We ran optB86b-vdW on TiPtSe₃Te (Cm, monoclinic) and found that its density of states within about 0.2 eV of the Fermi level is 0.284 states/eV per atom.

When the Li-Mg compound Li₅Mg (P6̄m2, hexagonal) is calculated with PBEsol, the density of states within about 0.2 eV of the Fermi level is 0.476 states/eV per atom.

We ran LDA on a (10-10) film of TiS (about 8 Å thick, with Te for the outermost S) and found that its density of states within about 0.2 eV of the Fermi level is 1.434 states/eV per atom and its largest spin moment on one atom is 0.000 μB.

We ran RPBE on the (10-11) surface of PdIr (R-3m) (7.1 Å film) and found that its density of states within about 0.2 eV of the Fermi level is 1.327 states/eV per atom.